With r2SCAN meta-GGA, we obtain for CoNi3Cu2 (P3m1, trigonal) (+2.4% strain along [11-20], no Poisson relaxation) a net magnetization of 0.61 μB/atom. Calculations on La2FeAlO6 (P4/mmm) with HSE06 hybrid DFT yield a net magnetization of 0.50 μB/atom. With optPBE-vdW, we obtain for Ca2RuCu3O6 (C2/m, monoclinic) a net magnetization of 0.23 μB/atom. With HSE06 hybrid DFT, we obtain for FePt2Pd6 (C2/m) a net magnetization of 0.73 μB/atom. With r2SCAN meta-GGA, we obtain for Fe6NiGe (P4/mmm, tetragonal) a net magnetization of 2.01 μB/atom. Calculations on Mg2MnGa3 (R-3m, rhombohedral) with BEEF-vdW yield a net magnetization of 0.00 μB/atom. Calculations on ZrMnGe (P-62m, hexagonal) (parallel (FM) spin order) with DFT-LDA (remark: doubtful: it relaxed to a cell whose proportions differ from the given one's by over 8%) yield a net magnetization of 0.00 μB/atom. Calculations on Fe4Al3Ge (P4/mmm, tetragonal) with optB86b-vdW (remark: doubtful: the run may have ended in a false, metastable or unconverged electronic or spin state) yield a net magnetization of 0.00 μB/atom. Calculations on FrRbMnF5 (Pmmm) with DFT (PBEsol) yield a net magnetization of 0.00 μB/atom. With N12, we obtain for CoNi3 (P-6m2, hexagonal) (biaxial ε∥ = +0.5%, (0001) plane) a net magnetization of 0.83 μB/atom. Experimentally, unstrained Co0.25Ni0.75 (alloy, Fm-3m) has a saturation moment per atom of 0.89 μB. Calculations on MnFe2Al4 (R-3m) (at 10 GPa) with DFT (PBEsol) (remark: doubtful) yield a net magnetization of 0.00 μB/atom. With r2SCAN meta-GGA, we obtain for Mn2MoN (R3m) a net magnetization of 1.07 μB/atom. Calculations on TaVGe (P-62m, hexagonal) with r2SCAN meta-GGA yield a net magnetization of 0.42 μB/atom. Calculations on Ba2RuPbS6 (P4/mmm, tetragonal) (at 1 GPa) with mBEEF yield a net magnetization of 0.31 μB/atom. Calculations on VFePd4 (Cmmm, orthorhombic) with DFT (PBEsol) (remark: doubtful) yield a net magnetization of 0.00 μB/atom. Calculations on ScBi2FeO6 (R-3, rhombohedral) with LAK yield a net magnetization of 0.50 μB/atom.